At the PBEsol on HSE06 geometries level, a regular Si-Si bond with added N (charge -1; 1.0 Å into the Si from the interface; nearest its centre are N at 0.5 Å, Si at 1.6 Å and Si at 1.6 Å) in a stack of nitrided SiO2 on Si(001) (remark: atoms' shifts narrowly missed their lab check; one small model of the interface) shows an initial-state Si 2p binding-energy shift caused by the defect (one atom 3.0 Å from the defect's centre, the higher in value of 2 sorts there) of -0.49 eV, an initial-state O 1s binding-energy shift caused by the defect (one atom 3.0 Å from the defect's centre) of -1.43 eV, an initial-state Si 2p binding-energy shift caused by the defect (one atom 3.2 Å from the defect's centre, the lower in value of 2 sorts there) of -0.42 eV, an initial-state Si 2p binding-energy shift caused by the defect (one atom 3.2 Å from the defect's centre, the higher in value of 2 sorts there) of -0.21 eV, an initial-state N 1s binding-energy shift caused by the defect (one atom 3.4 Å from the defect's centre) of -0.82 eV and an initial-state Si 2p binding-energy shift caused by the defect (one atom 3.4 Å from the defect's centre, the lower in value of 2 sorts there) of -0.98 eV.